LDA gives a Mo-on-vanadium substitution in rutile vanadium dioxide (1 in 8) (remark: doubtful: it includes the strain energy of another functional's geometry) a substitutional energy of 1.51 eV.
HSE06 gives a Br-on-Te substitution (site 1 of 2) in Cu2LaO2Te2Y [P4mm] (1 in 8) (remark: doubtful: it includes the strain energy of another functional's geometry) a substitutional energy of 0.78 eV.
r2SCAN gives a Pb-on-Nb substitution in niobium monosulfide [P3m1] (1 in 18) a substitutional energy of 3.93 eV.
r2SCAN gives a vanadium-on-Ta substitution (site 1 of 3) in InTa5 [C2/m] (1 in 20) a substitutional energy of -0.04 eV.
r2SCAN gives a Ga-on-Mo substitution (site 1 of 2) in molybdenum mononitride [P63/mmc] (1 in 16) a substitutional energy of 2.08 eV.
PET-MAD-S 1.6+D3(BJ) (machine-learned potential) predicts that S substituting for Se in FrAu3Se2 [P-3m1] (1 in 12) (remark: doubtful: it relaxed to a cell whose proportions differ from the given one's by over 8%) has a substitutional energy of -0.25 eV.
PBEsol predicts that Sb substituting for Ge (site 2 of 4) in SnGe2Se2Te [P3m1] (1 in 12) has a substitutional energy of 0.53 eV.
HSE06 gives a Pt-on-Cu substitution (next to 2 Al, 8 Cu and 2 Ni) in AlCu6Ni [P4/mmm] (1 in 24) (remark: doubtful: it includes the strain energy of another functional's geometry) a substitutional energy of -1.19 eV.
r2SCAN gives a Hf-on-Ti substitution in CuMoTiZr [F-43m] (1 in 8) a substitutional energy of 0.01 eV.
r2SCAN gives a Mn-on-Co substitution (9-fold site) in Co2Y6Zn [Immm] (1 in 8) (remark: doubtful: the cells may be in different spin or electronic states, so their differences needn't come from the stated change) a substitutional energy of -0.12 eV.
vdW-DF-C09 gives As substituting for P (site 2 of 2) in LiTiP2O7 [P21] (1 in 8) (remark: doubtful: it includes the strain energy of another functional's geometry) a substitutional energy of 2.14 eV.
LDA gives a Fe-on-In substitution in InSiTe3 [P-31m] (1 in 6) (remark: doubtful: it includes the strain energy of another functional's geometry) a substitutional energy of 1.82 eV.